Computed values

HSE06 predicts that ScCu2YTe4 (P2/m) has a magnetization M of 0.0 μB per atom. r²SCAN+rVV10 gives SrLiP (P6_3/mmc) a magnetization M of 0.0 μB per atom. r²SCAN+rVV10 predicts that Pb4Pt (P4/nbm) has a magnetization M of 0.0 μB per atom. r²SCAN predicts that NiLi2Si2 (I4_1/amd) has a magnetization M of 0.0 μB per atom. PBE predicts that Bi2PbO4 (C2/c) has a magnetization M of 0.0 μB per atom. r²SCAN+rVV10 gives Ba3GeS5 (Pnma) a magnetization M of 0.0 μB per atom. r²SCAN predicts that TlCdAsTe3 (R3m) has a magnetization M of 0.0 μB per atom. r²SCAN gives CdAg (Pnma) a magnetization M of 0.0 μB per atom.